{"formula": "a-As2Se3", "case": "reaction As-As + HCl → As-Cl + H-As of one molecule with one As-As bond, at one 2.48 Å bond picked as typical, with the attacked As bonded to 2 Se and 1 As, and the leaving As to 2 Se and 1 As at angles of 97° and 102° to the bond, at the transition state", "xc": "r2SCAN+rVV10", "remark": "a learned potential made the glass; the attacked bond doesn't fully break", "imaginary vibrational frequency with the remaining glass atoms frozen [1/cm]": 843, "distance d between the As at the site of attack and the leaving As [Å]": 2.98, "As···Cl separation of the attacked centre and the guest molecule's Cl [Å]": 2.99, "distance between the attacking molecule's chlorine and the transferring hydrogen [Å]": 1.88, "As···H distance (leaving atom to transferred atom) [Å]": 1.87}
{"formula": "a-La2Hf2O7", "case": "reaction Hf-O + H2 → Hf-H + H-O of one molecule with one Hf-O bond, at one 2.15 Å bond picked for a low transition state and for a low product, with the attacked Hf bonded to 6 O, and the leaving O to 2 Hf and 2 La at angles of 90°, 123° and 126° to the bond, at the transition state", "xc": "r2SCAN+rVV10", "remark": "a learned potential made the glass; other bonds change too", "imaginary vibrational frequency with the remaining glass atoms frozen [1/cm]": 383, "Hf···O separation of the attacked centre and the leaving atom [Å]": 3.77, "d(Hf–H) between the attacked atom and the attacking atom from the molecule [Å]": 2.41, "attacking hydrogen–transferred hydrogen separation [Å]": 0.87, "O···H distance (leaving atom to transferred atom) [Å]": 1.47}
{"formula": "a-SiOC (9 at.% C, H-free, Si42C10O64 supercell)", "case": "reaction Si-C + CH3OH → Si-OCH3 + H-C of one molecule with one Si-C bond, at one 1.95 Å bond picked as typical, with the attacked Si bonded to 2 O and 2 C, and the leaving C to 4 Si at angles of 96°, 103° and 127° to the bond, at the transition state", "xc": "r2SCAN+rVV10", "remark": "the glass is a bond-switching model", "imaginary vibrational frequency with the remaining glass atoms frozen [1/cm]": 1117, "Si···C separation of the attacked centre and the leaving atom [Å]": 2.49, "Si···O separation of the attacked centre and the guest molecule's O [Å]": 1.79, "distance between the attacking molecule's oxygen and the transferring hydrogen [Å]": 1.16, "C···H distance (leaving atom to transferred atom) [Å]": 1.44}
{"formula": "a-WO3", "case": "reaction W-O + H2 → W-H + H-O of one molecule with one W-O bond, at one 1.69 Å bond picked as typical, with the attacked W bonded to 5 O, and the leaving O to 1 W, at the transition state", "xc": "r2SCAN+rVV10", "remark": "a learned potential made the glass; its cells are open ones, with large voids; reducing the cations instead may be far more favourable; the attacked bond doesn't fully break", "imaginary vibrational frequency with the remaining glass atoms frozen [1/cm]": 1445, "W···O separation of the attacked centre and the leaving atom [Å]": 1.81, "d(W–H) between the attacked atom and the attacking atom from the molecule [Å]": 1.93, "attacking hydrogen–transferred hydrogen separation [Å]": 1.13, "O···H distance (leaving atom to transferred atom) [Å]": 1.18}
{"formula": "amorphous ZnSnO3", "case": "reaction Zn-O + H2O → Zn-OH + H-O of one molecule with one Zn-O bond, at one 2.06 Å bond picked as typical, with the attacked Zn bonded to 4 O, and the leaving O to 3 Zn and 1 Sn at angles of 86°, 109° and 118° to the bond, at the transition state", "xc": "r2SCAN+rVV10", "remark": "a learned potential made the glass; other bonds change too", "imaginary vibrational frequency with the remaining glass atoms frozen [1/cm]": 112, "Zn···O separation of the attacked centre and the leaving atom [Å]": 2.71, "Zn···O separation of the attacked centre and the guest molecule's O [Å]": 2.79, "distance between the attacking molecule's oxygen and the transferring hydrogen [Å]": 0.98, "O···H distance (leaving atom to transferred atom) [Å]": 1.98}